Computed values

Task: estimate the r²SCAN result for KCuThTe3 (Cmcm).
Answer: εs 13

Task: estimate the phonons alone in PBEsol, at 300 K result for Sr2ZnGaS (#160).
Answer: electron mean free path λ (300 K) 6.1 nm

Task: estimate the r2SCAN, quasi-harmonic to first order result for fergusonite-type neodymium orthotantalate.
Answer: r2SCAN-calculated average linear thermal expansivity at T = 300 K 9.0 ppm/K, mean linear CTE (300–1000 K, r2SCAN) 10.0 ppm/K, thermodynamic Gruneisen parameter γth at T = 300 K from the r2SCAN meta-GGA 1.58 and isochoric temperature derivative of pressure at 300 K from r2SCAN 3.78 MPa/K
When it is measured, the linear thermal expansion coefficient is 9.87 10⁻⁶/K (fergusonite, dilatometry).

Task: estimate the r2SCAN, of the electrons alone, at long wavelengths result for Pb3IF5 (P4/nmm).
Answer: birefringence magnitude 0.209 and index of refraction 2.038

Task: estimate the time-dependent r2SCAN result for Re2AlB (Cmcm).
Answer: position of the main maximum of −Im(1/ε) in TD-DFT 25.4 eV

Q: What does r²SCAN give for Be(CN)2 (P-43m)?
A: The optical dielectric constant is 2.36, the lowest zone-centre optical mode frequency is 103 cm⁻¹, the highest Γ-point phonon frequency including LO–TO splitting is 2310 cm⁻¹ and the mean polar phonon frequency is 585 cm⁻¹.

Task: estimate the GGA-PBEsol result for YB2C2 (Pbcn).
Answer: mean linear thermal expansion coefficient at 300 K (full QHA, PBEsol) 4.2 ppm/K and fraction of the positive thermal expansion canceled by negative-Grüneisen modes at 300 K (PBEsol) 0.0 %

Q: What does r2SCAN+rVV10 give for Cs2NaAlAs2 (#72)?
A: The magnetic moment is 0.0 μB per atom.

Task: estimate the HSE06+D3 result for potassium tribromide (KBr3) (#166).
Answer: theoretical E_gap 3.1 eV

Q: What does HSE give for Ce2BiON (#119)?
A: The theoretical E_gap is 0.0 eV.

Task: estimate the an optimally tuned hybrid with spin-orbit coupling result for mercury(II) chromate (HgCrO4) (#63).
Answer: theoretical E_gap 2.9 eV

Task: estimate the time-dependent LDA result for CoRuS4 (#14).
Answer: position of the main maximum of −Im(1/ε) in TD-DFT 24.4 eV